Computed values

When a zinc atom occupying an aluminum lattice site (Zn_Al) in orthorhombic In2AlBP4 (space group Amm2, no. 38) (1 of 4 replaced) is calculated with PET-MAD-S 1.6+D3(BJ) (machine-learned potential), the substitution energy is 1.0 eV.